Simulation summary

At the r²SCAN level, Sc2Pt4GaSi (scandium platinum gallium silicide) (space group Amm2) shows a real part of the dielectric function at 633 nm of 7.9 and an optical dielectric constant (imaginary part, 633 nm) of 21.
At the r2SCAN+rVV10 level, Sr3BiS4 (space group I4/mmm) shows a real part of the dielectric function at 633 nm of 1.2 and an optical dielectric constant (imaginary part, 633 nm) of 0.26.
At the r²SCAN level, HfNi4Ga3 intermetallic (space group P4/mmm) shows a real part of the dielectric function at 633 nm of 4.2 and an optical dielectric constant (imaginary part, 633 nm) of 14.
According to r²SCAN, MgNiZn (space group Imma) has a real part of the dielectric function at 633 nm of -2.1 and an optical dielectric constant (imaginary part, 633 nm) of 16.
According to r²SCAN, ZrTa2Ir2Ga2 (space group R-3m) has a real part of the dielectric function at 633 nm of 13 and an optical dielectric constant (imaginary part, 633 nm) of 16.
According to r²SCAN, Ir4Zn2InSn intermetallic (space group P4/mmm) has a real part of the dielectric function at 633 nm of 2.8 and an optical dielectric constant (imaginary part, 633 nm) of 17.
At the r²SCAN level, Mg4HfPd15 (space group P4/mmm) shows a real part of the dielectric function at 633 nm of 2.2 and an optical dielectric constant (imaginary part, 633 nm) of 20.
According to r²SCAN, CaLaRh2Ga4 intermetallic (space group Amm2) has a real part of the dielectric function at 633 nm of -2.2 and an optical dielectric constant (imaginary part, 633 nm) of 14.